Calculated properties

compound, case, method, remark, segregation energy at the preferred site with respect to the substitutional position in bulk Mo (negative = exothermic) [eV]
Si located at the Σ5 (001) twist grain boundary of bcc Mo, 1 solute atom per 0.99 nm², r²SCAN, this method missed its lab check, -0.97